Calculated properties

hexagonal LaAgCd (space group P-6m2, hexagonal)
functional: r²SCAN
La-5d N(EF) per eV per La atom: 0.99
La-4f N(EF) per eV per La atom: 0.12
Ag-4d N(EF) per eV per Ag atom: 0.039
Cd-4d N(EF) per eV per Cd atom: 0.009